Simulation summary

HfO2 [Pca21], V migration by the interstitial mechanism, polar orthorhombic, charge +5
functional: HSE
[0 0 1] migration barrier: 2.18 eV